Compound	Space group	Method	Remark	net magnetization [μB per atom]
ordered Co2Si0.25Ge0.75	Pm	HSE06 hybrid DFT	doubtful: the cells may be in different spin or electronic states, so their differences needn't come from the stated change	0.78